At the DFT-r2SCAN level, Au$_{2}$Sr$_{4}$BaO$_{8}$ (I4/mmm) shows an EFG tensor eigenvalue V$_{zz}$ for Au of 17.9 ×10²¹ V/m², a η of the EFG at Au of 0.00, an Au NQCC (absolute value) of 237 MHz and a highest ν$_{NQR}$(Au) of 119 MHz.

At the DFT-r2SCAN level, ZnIr$_{2}$LaCa (Imm2) shows an EFG tensor eigenvalue V$_{zz}$ for Ir of -36.0 ×10²¹ V/m², a η of the EFG at Ir of 0.57, an Ir NQCC (absolute value) of 711 MHz and a highest ν$_{NQR}$(Ir) of 374 MHz.

At the DFT-r2SCAN level, OsYB$_{2}$ (Pnma) shows an EFG tensor eigenvalue V$_{zz}$ for B of 0.33 ×10²¹ V/m².

At the DFT-r2SCAN level, Au$_{4}$Pd$_{7}$Hf (P-1) shows an EFG tensor eigenvalue V$_{zz}$ for Hf of 7.30 ×10²¹ V/m², a η of the EFG at Hf of 0.16, a Hf NQCC (absolute value) of 595 MHz and a highest ν$_{NQR}$(Hf) of 127 MHz.